layered perovskite Sr2MoO4 (I4/mmm); DFT (r2SCAN); B0: 145 GPa
MgSb2 (114) surface (Immm); r2SCAN+rVV10; electron work function: 4.36 eV
ScMg2KO4 (P2/m); r2SCAN+rVV10; magnetic moment per atom: 0.00 Bohr magnetons per atom
Ni3Sr4O10 (P2_1/c); hybrid DFT (HSE06); calculated lowest direct bandgap: 2.26 eV
ScAsS (Pnma); r2SCANh; formation energy per atom: -1.49 eV per atom
half-Heusler CuMgSb (210) surface (F-43m); DFT (r2SCAN); surface energy per unit area: 0.88 J/m^2
Ni2Fe5Nb4Si (101) surface (C2/m); DFT (r2SCAN); electron work function: 3.95 eV
Ti7PdGe16O48 (P2); hybrid DFT (HSE06); formation energy per atom: -2.04 eV per atom
Ba5O4F2 (P-3m1); r2SCAN+rVV10; B0: 73 GPa
Li2Ni2Al3 (I4/mmm); DFT (r2SCAN); B0: 53 GPa
Fe4SiAs2 (I4/mcm); DFT (r2SCAN); formation energy per atom: -0.01 eV per atom
InCdAsTe (R3m); r2SCAN+rVV10; shear modulus μ: 20 GPa; tensile modulus: 52 GPa